DFT results

compound & symmetry & method & result & experimental value \\
\hline
hexagonal ScIrNiGa & P6$_{3}$mc, hexagonal & DFT (r2SCAN) & theoretical density 9.787 g/cm^3; average nearest-neighbor distance 2.569 Å; lattice parameter a 4.162 Å; unit cell dimension c 8.270 Å; mean distance between the iridium site and the 11 closest atoms 2.700 Å & - \\
rhombohedral MgSc$_{2}$SiSe$_{6}$ & R$\bar{3}$, rhombohedral & DFT (r2SCAN) & theoretical density 4.488 g/cm^3; average nearest-neighbor distance 2.557 Å; lattice parameter a 6.671 Å; unit cell dimension c 17.75 Å; mean distance between the scandium site and the 6 closest atoms 2.710 Å & - \\
LaYTa2O8 & I-4 & hybrid DFT (HSE06) & theoretical density 7.527 g/cm^3; average nearest-neighbor distance 1.963 Å; lattice parameter a 5.301 Å; unit cell dimension c 11.27 Å; mean distance between the lanthanum site and the 8 closest atoms 2.472 Å & - \\
tetragonal Na$_{2}$TlPO$_{4}$ & I$\bar{4}$2m, tetragonal & hybrid DFT (HSE06) & theoretical density 4.855 g/cm^3; average nearest-neighbor distance 1.905 Å; lattice parameter a 5.617 Å; unit cell dimension c 7.486 Å; mean distance between the O site and its first-shell neighbors 1.546 Å & - \\
monoclinic GeSe$_{3}$ & P2$_{1}$/m, monoclinic & r2SCAN+rVV10 & theoretical density 5.205 g/cm^3; average nearest-neighbor distance 2.404 Å; lattice parameter a 5.632 Å; cell length b 3.913 Å; unit cell dimension c 9.356 Å; cell angle beta (conventional cell) 106.7 ° & GeSe3 (amorphous): density 4.355 g/cm³ (293 K) \\
orthorhombic CuNi$_{2}$AuIn$_{2}$ & Cmmm, orthorhombic & DFT (r2SCAN) & theoretical density 9.775 g/cm^3; average nearest-neighbor distance 2.555 Å; lattice parameter a 5.749 Å; cell length b 8.362 Å; unit cell dimension c 4.294 Å; mean distance between the copper site and the 10 closest atoms 2.730 Å & - \\
orthorhombic CoPt$_{5}$ & Amm2, orthorhombic & DFT (PBEsol) & theoretical density 19.70 g/cm^3; average nearest-neighbor distance 2.662 Å; lattice parameter a 4.543 Å; cell length b 2.719 Å; unit cell dimension c 14.11 Å; mean distance between the platinum site and the 12 closest atoms 2.746 Å & - \\
Ir2CoNiAl4 & P4/mmm & DFT (r2SCAN) & theoretical density 10.13 g/cm^3; average nearest-neighbor distance 2.509 Å; lattice parameter a 4.156 Å; unit cell dimension c 5.791 Å; mean distance between the iridium site and the 8 closest atoms 2.582 Å & - \\
orthorhombic MnFeCo$_{2}$Pd$_{4}$ & Pmm2, orthorhombic & DFT (PBEsol) & theoretical density 10.35 g/cm^3; average nearest-neighbor distance 2.554 Å; lattice parameter a 3.732 Å; cell length b 3.799 Å; unit cell dimension c 7.402 Å; mean distance between the palladium site and the 12 closest atoms 2.669 Å & - \\
ScSbSTe2 & Cm & DFT (PBEsol) & theoretical density 5.244 g/cm^3; average nearest-neighbor distance 2.710 Å; lattice parameter a 18.45 Å; cell length b 3.931 Å; unit cell dimension c 7.940 Å; cell angle beta (conventional cell) 93.20 ° & - \\
Ti3Co2PtSi3 & Cm & DFT (r2SCAN) & theoretical density 6.768 g/cm^3; average nearest-neighbor distance 2.361 Å; lattice parameter a 13.09 Å; cell length b 3.854 Å; unit cell dimension c 5.361 Å; cell angle beta (conventional cell) 101.0 ° & - \\
Pd2AuTl & Pm-3m & DFT (r2SCAN) & theoretical density 14.62 g/cm^3; average nearest-neighbor distance 2.817 Å; lattice parameter a 6.534 Å & - \\